compound	space group	theory	result
C4H9Br2NO2Pb2	P-1	r²SCAN+rVV10	computed smallest direct gap including spin–orbit coupling (SOC) 3.11 eV
Zr6AgAu	Pm-3	r2SCAN meta-GGA	wavelength of the reflectance dip 450 nm; R at the reflectance dip 58 %
intermetallic Sr3Ni4Sn4	I-43m	r2SCAN meta-GGA	unscreened intraband plasma energy 2.43 eV; energy of the lowest-lying plasmon 12.66 eV; LSPR quality factor −ε′/ε″ (λ = 633 nm) 0.13; percentage of solar radiation absorbed by an opaque slab 45 %; luminous transmittance of a 10 nm thick film 31 %; ⟨ε2^inter⟩ (800–2500 nm) 35
zirconium chromium silicide Zr2CrSi2	P4/mbm	r2SCAN meta-GGA	max. atomic-sphere spin moment ms 2.83 μ_B; energy difference E_non-AM − EAM between the most stable non-altermagnetic and altermagnetic orders -71 meV per magnetic atom